1. bare Ru(0001), C atom (in C10H9Ru; bonded to H, 2 C and Ru, and to Ru of the surface; one of 2 alike) of the adsorbed product of the step RuCp2 → C10H9Ru* + H* (RuCp2 dissociates at a C-H bond of a ring), coverage 0.99 per nm²: RPBE ΔSCF on r²SCAN+rVV10 geometries (remark: not checked against measurements; the product may have lower forms) C 1s core-electron binding energy shift (ΔCEBE) from C attached to H, 2 C and Ru in an isolated RuCp2 molecule after adding the work function of the surface without adsorbate -0.64 eV